- Ca$_{3}$SnSe$_{4}$ (space group #65), neutral O interstitial (O$_\text{i}$), relative to the pure elements, supercell of 32 atoms: HSE (remark: doubtful: it includes the strain energy of another functional's geometry) energy of formation -0.68 eV
- RuI$_{3}$ (space group #162), neutral vacancy on the I sublattice (VI), 24-atom supercell: r²SCAN+D3(BJ) N(E) within ~0.4 eV of E$_{F}$ 0.819 states/eV per atom, near-E$_{F}$ spin polarization -47.46 %, total magnetic moment per cell 4.972 Bohr magnetons, max. atomic spin moment m$_{s}$ 0.597 Bohr magnetons
- CdZn$_{2}$SSe$_{2}$ (space group #119), (100)-oriented surface, 8.0 Å thick film: HSE calculated band-gap energy 2.55 eV
- TaIr, (101) film, about 11 Å thick ({210} on the underlying cubic axes), with Co for the outermost Ir: HSE calculated band-gap energy 0.00 eV
- ringwoodite (Mg$_{2}$SiO$_{4}$): DD-r²SCANH calculated maximum gap around the Fermi energy 9.196 eV, calculated gap between the highest occupied and lowest unoccupied levels 9.196 eV [measured: Mg2SiO4 (forsterite, Pnma): optical gap = 7.5 eV (single crystal, onset of absorption, possibly excitonic, band gap may be higher, optical transmission)]
- AgCuAlInTe$_{4}$ (space group #82): SOGGA Θ$_{D}$ (elastic) 193.7 K
- YBiO$_{2}$F$_{2}$ (space group #115), neutral vacancy on the Bi sublattice (VBi), 24-atom supercell: vdW-DF2 total magnetic moment per cell 1 Bohr magnetons, max. atomic spin moment m$_{s}$ 0.083 Bohr magnetons
- MgIn8 (space group I4/mmm), (001) surface, 9.8 Å film: r²SCAN+SOC (remark: doubtful) N(E) within ~0.2 eV of E$_{F}$ 0.369 states/eV per atom
- Mo5Ge3C (space group P63/mcm): TM N(E) within ~0.4 eV of E$_{F}$ 0.728 states/eV per atom
- Ba$_{2}$CaRuO$_{6}$ (space group #225), (110)-oriented surface, 5.9 Å thick film: vdW-DF2 (remark: not the ground state) electron affinity 3.49 eV
- Mg$_{2}$SnSiP$_{4}$ (space group #82), Ge at the Sn position (GeSn), 1 in every 8 substituted: r²SCAN substitutional energy 0.11 eV
- ZrSn$_{3}$S$_{7}$Te (space group #156): HSEsol N(E) within ~0.4 eV of E$_{F}$ 0.143 states/eV per atom
- Pt$_{4}$Ag (space group #87), (101)-oriented surface, 9.9 Å thick film: HSE E$_{vac}$ − E$_{F}$ 5.07 eV
- Zr5TiN6 (space group P-3m1), Hf substituting for Ti, 1 in 4: r²SCAN unit cell dimension a 3.215 Å, unit cell dimension c 15.73 Å, mean dopant-site bond length (CN = 6) 2.227 Å, change in cell volume per atom 0.805 %
- RhNi$_{2}$Al$_{3}$ (space group #123): HISS N(E) within ~0.2 eV of E$_{F}$ 0.254 states/eV per atom
- Au8AgZn6 (space group R-3): GGA-PBEsol bulk modulus 113 GPa